The reaction SiH3(g) + H* → SiH4(g) (abstraction by a radical) at a surface Si atom at a step's edge on stepped Si(001)-2x1:H surface, SB steps, no rebonding at the edge (4.73 nm² cell) was studied in r2SCAN+rVV10 (remark: not checked against measurements; the surface has already gained unpaired spins), where its ΔE_ads before reaction (negative if bound) equals -0.43 eV.
Within r2SCAN+rVV10, the etch step (*Ge)2(*SiH)GeH + I(g) → (*Ge)2(*SiH)Ge• + HI(g) (I• taking H) on H-terminated Si0.5Ge0.5(100)-(2×1) surface with one H per dimer atom (1.22 nm² cell) (remark: not checked against measurements; one random arrangement of the alloy; without the halogen atom's spin-orbit coupling) is found to have an adsorption energy of the reactant in the initial state, negative when bound of -0.64 eV and an energy change of reaction, separated reactants to products after desorption of -0.23 eV.
Within RPBE//r2SCAN+rVV10, the reaction O-WCl4* + AlMe3 → O-WMeCl3* + AlMe2Cl (ligand swap with a co-reactant; following O-H* + WCl5 → O-WCl4* + HCl; the grafted W is bonded to one O and one OH of the surface) on OH-terminated α-cristobalite SiO2(101), 4.9 single SiOH/nm² (1.63 nm² cell) (remark: not checked against measurements) is found to have a ΔE_ads before reaction (negative if bound) of -0.38 eV, an energy change on going from the separated reactants to the separated products of -1.07 eV, an E_rxn at the most stable site found (separated products vs. separated reactants) of -0.75 eV, an energy change from separated reactants to products still adsorbed on the surface of -0.91 eV and a desorption energy of the volatile product of -0.16 eV.
Within RPBE//r2SCAN+rVV10, the reaction N-H* + HfCl4 → N-HfCl3* + HCl (first ligand exchange) on β-Si3N4(10-10) surface with 4.5 NH2/nm² and 4.5 NH/nm² (1.32 nm² cell) (remark: not checked against measurements) is found to have a ΔE_ads before reaction (negative if bound) of -0.81 eV, an energy change on going from the separated reactants to the separated products of 0.41 eV, an E_rxn at the most stable site found (separated products vs. separated reactants) of 0.30 eV, an energy change from separated reactants to products still adsorbed on the surface of -0.47 eV and a desorption energy of the volatile product of 0.88 eV.